Computed values

When non-crystalline B$_{21.3}$Mg$_{17}$Si$_{4.3}$O$_{57.4}$ is calculated with r²SCAN+rVV10 (remark: a learned potential made the glass), the harmonic c$_{V}$ at 500 K is 1.15 J/g·K and the harmonic c$_{V}$ at 600 K is 1.22 J/g·K.
When non-crystalline silicon-selenium (49 at.% Si and 51 at.% Se) is calculated with r²SCAN+rVV10 (remark: a learned potential made the glass), the harmonic c$_{V}$ at 100 K is 0.233 J/g·K, the harmonic c$_{V}$ at 150 K is 0.303 J/g·K, the harmonic c$_{V}$ at 200 K is 0.350 J/g·K, the harmonic c$_{V}$ at 250 K is 0.381 J/g·K, the harmonic c$_{V}$ at 300 K is 0.402 J/g·K and the harmonic c$_{V}$ at 400 K is 0.425 J/g·K.
We ran r2SCAN on amorphous Ni80Ta9P6Al5 (remark: a learned potential made the glass; some cells are partly ordered) and found that its harmonic c$_{V}$ at 100 K is 0.205 J/g·K, its harmonic c$_{V}$ at 150 K is 0.274 J/g·K, its harmonic c$_{V}$ at 200 K is 0.311 J/g·K, its harmonic c$_{V}$ at 250 K is 0.331 J/g·K, its harmonic c$_{V}$ at 300 K is 0.344 J/g·K and its harmonic c$_{V}$ at 400 K is 0.357 J/g·K.
When non-crystalline IGO (Ga:In = 95:5) is calculated with r²SCAN+rVV10 (remark: a learned potential made the glass), the harmonic c$_{V}$ at 500 K is 0.574 J/g·K and the harmonic c$_{V}$ at 600 K is 0.595 J/g·K.
When non-crystalline Zr$_{14.8}$Hf$_{10}$Ta$_{7.4}$O$_{67.9}$ is calculated with r²SCAN+rVV10 (remark: a learned potential made the glass), the harmonic c$_{V}$ at 500 K is 0.400 J/g·K and the harmonic c$_{V}$ at 600 K is 0.414 J/g·K.
We ran r²SCAN+rVV10 on amorphous Ta38Ga37Ti25 oxide (remark: a learned potential made the glass) and found that its harmonic c$_{V}$ at 500 K is 0.474 J/g·K and its harmonic c$_{V}$ at 600 K is 0.492 J/g·K.
When non-crystalline Al$_{23.3}$Sr$_{8.8}$Hf$_{8}$O$_{59.8}$ is calculated with r²SCAN+rVV10 (remark: a learned potential made the glass), the harmonic c$_{V}$ at 500 K is 0.569 J/g·K and the harmonic c$_{V}$ at 600 K is 0.593 J/g·K.
We ran r²SCAN+rVV10 on amorphous In8Se61S31 (remark: a learned potential made the glass) and found that its harmonic c$_{V}$ at 500 K is 0.361 J/g·K and its harmonic c$_{V}$ at 600 K is 0.364 J/g·K.
When non-crystalline Ti$_{20.7}$W$_{7.4}$Si$_{2.8}$O$_{69.1}$ is calculated with r²SCAN+rVV10 (remark: a learned potential made the glass), the harmonic c$_{V}$ at 500 K is 0.609 J/g·K and the harmonic c$_{V}$ at 600 K is 0.634 J/g·K.
When amorphous Si30Ge19S37Te14 is calculated with r²SCAN+rVV10 (remark: a learned potential made the glass), the harmonic c$_{V}$ at 100 K is 0.243 J/g·K, the harmonic c$_{V}$ at 150 K is 0.316 J/g·K, the harmonic c$_{V}$ at 200 K is 0.364 J/g·K, the harmonic c$_{V}$ at 250 K is 0.395 J/g·K, the harmonic c$_{V}$ at 300 K is 0.416 J/g·K and the harmonic c$_{V}$ at 400 K is 0.441 J/g·K.
We ran r²SCAN+rVV10 on non-crystalline La$_{30.8}$Ti$_{7.7}$O$_{61.5}$ (remark: a learned potential made the glass) and found that its harmonic c$_{V}$ at 500 K is 0.411 J/g·K and its harmonic c$_{V}$ at 600 K is 0.420 J/g·K.
When non-crystalline germanium-selenium (48 at.% Ge and 52 at.% Se) is calculated with r²SCAN+rVV10 (remark: a learned potential made the glass), the harmonic c$_{V}$ at 500 K is 0.323 J/g·K and the harmonic c$_{V}$ at 600 K is 0.324 J/g·K.
We ran r²SCAN+rVV10 on non-crystalline Hf$_{11.2}$Al$_{10.9}$Si$_{7.6}$Y$_{6.5}$O$_{63.8}$ (remark: a learned potential made the glass) and found that its harmonic c$_{V}$ at 500 K is 0.519 J/g·K and its harmonic c$_{V}$ at 600 K is 0.542 J/g·K.
We ran r²SCAN+rVV10 on non-crystalline C:H (64 at.% C and 36 at.% H, mass density 2.627 g cm⁻³) (remark: a learned potential made the glass; the glass is under strong stress) and found that its harmonic c$_{V}$ at 100 K is 0.0823 J/g·K, its harmonic c$_{V}$ at 150 K is 0.209 J/g·K, its harmonic c$_{V}$ at 200 K is 0.370 J/g·K, its harmonic c$_{V}$ at 250 K is 0.553 J/g·K, its harmonic c$_{V}$ at 300 K is 0.748 J/g·K and its harmonic c$_{V}$ at 400 K is 1.13 J/g·K.
When non-crystalline Si$_{23.6}$P$_{5}$Al$_{4.7}$O$_{66.7}$ is calculated with r²SCAN+rVV10 (remark: a learned potential made the glass; the cells have voids), the harmonic c$_{V}$ at 500 K is 0.969 J/g·K and the harmonic c$_{V}$ at 600 K is 1.03 J/g·K.
We ran r²SCAN+rVV10 on amorphous Hf60Al16Zr16Ba8 oxide (remark: a learned potential made the glass) and found that its harmonic c$_{V}$ at 100 K is 0.132 J/g·K, its harmonic c$_{V}$ at 150 K is 0.198 J/g·K, its harmonic c$_{V}$ at 200 K is 0.251 J/g·K, its harmonic c$_{V}$ at 250 K is 0.290 J/g·K, its harmonic c$_{V}$ at 300 K is 0.319 J/g·K and its harmonic c$_{V}$ at 400 K is 0.357 J/g·K.
When amorphous Si60La40 oxide is calculated with r²SCAN+rVV10 (remark: a learned potential made the glass), the harmonic c$_{V}$ at 100 K is 0.203 J/g·K, the harmonic c$_{V}$ at 150 K is 0.294 J/g·K, the harmonic c$_{V}$ at 200 K is 0.365 J/g·K, the harmonic c$_{V}$ at 250 K is 0.422 J/g·K, the harmonic c$_{V}$ at 300 K is 0.468 J/g·K and the harmonic c$_{V}$ at 400 K is 0.534 J/g·K.
We ran r2SCAN on amorphous cobalt-zirconium-iron (74 at.% Co, 14 at.% Zr and 12 at.% Fe) (remark: a learned potential made the glass; some cells are partly ordered) and found that its harmonic c$_{V}$ at 100 K is 0.228 J/g·K, its harmonic c$_{V}$ at 150 K is 0.301 J/g·K, its harmonic c$_{V}$ at 200 K is 0.337 J/g·K, its harmonic c$_{V}$ at 250 K is 0.356 J/g·K, its harmonic c$_{V}$ at 300 K is 0.367 J/g·K and its harmonic c$_{V}$ at 400 K is 0.379 J/g·K.
When amorphous Si61La39 oxynitride with 20% N is calculated with r²SCAN+rVV10 (remark: a learned potential made the glass), the harmonic c$_{V}$ at 100 K is 0.190 J/g·K, the harmonic c$_{V}$ at 150 K is 0.280 J/g·K, the harmonic c$_{V}$ at 200 K is 0.351 J/g·K, the harmonic c$_{V}$ at 250 K is 0.409 J/g·K, the harmonic c$_{V}$ at 300 K is 0.456 J/g·K and the harmonic c$_{V}$ at 400 K is 0.523 J/g·K.
We ran r2SCAN on amorphous nickel-phosphorus (76 at.% Ni and 24 at.% P) (remark: a learned potential made the glass) and found that its harmonic c$_{V}$ at 500 K is 0.460 J/g·K and its harmonic c$_{V}$ at 600 K is 0.466 J/g·K.
We ran r2SCAN on amorphous iron-nickel-zirconium-boron (41 at.% Fe, 30 at.% Ni, 7 at.% Zr and 22 at.% B) (remark: a learned potential made the glass) and found that its harmonic c$_{V}$ at 100 K is 0.228 J/g·K, its harmonic c$_{V}$ at 150 K is 0.319 J/g·K, its harmonic c$_{V}$ at 200 K is 0.375 J/g·K, its harmonic c$_{V}$ at 250 K is 0.410 J/g·K, its harmonic c$_{V}$ at 300 K is 0.434 J/g·K and its harmonic c$_{V}$ at 400 K is 0.462 J/g·K.
We ran r²SCAN+rVV10 on non-crystalline Zr$_{13.6}$La$_{11.4}$Al$_{9.2}$Si$_{2.6}$O$_{63.2}$ (remark: a learned potential made the glass) and found that its harmonic c$_{V}$ at 100 K is 0.184 J/g·K, its harmonic c$_{V}$ at 150 K is 0.278 J/g·K, its harmonic c$_{V}$ at 200 K is 0.352 J/g·K, its harmonic c$_{V}$ at 250 K is 0.407 J/g·K, its harmonic c$_{V}$ at 300 K is 0.448 J/g·K and its harmonic c$_{V}$ at 400 K is 0.501 J/g·K.
We ran r²SCAN+rVV10 on non-crystalline Zr$_{21.4}$Bi$_{14.3}$O$_{64.3}$ (remark: a learned potential made the glass) and found that its harmonic c$_{V}$ at 100 K is 0.149 J/g·K, its harmonic c$_{V}$ at 150 K is 0.218 J/g·K, its harmonic c$_{V}$ at 200 K is 0.269 J/g·K, its harmonic c$_{V}$ at 250 K is 0.306 J/g·K, its harmonic c$_{V}$ at 300 K is 0.332 J/g·K and its harmonic c$_{V}$ at 400 K is 0.364 J/g·K.
We ran r²SCAN+rVV10 on non-crystalline In$_{28.1}$Si$_{9.9}$O$_{62}$ (remark: a learned potential made the glass) and found that its harmonic c$_{V}$ at 100 K is 0.178 J/g·K, its harmonic c$_{V}$ at 150 K is 0.259 J/g·K, its harmonic c$_{V}$ at 200 K is 0.322 J/g·K, its harmonic c$_{V}$ at 250 K is 0.370 J/g·K, its harmonic c$_{V}$ at 300 K is 0.407 J/g·K and its harmonic c$_{V}$ at 400 K is 0.455 J/g·K.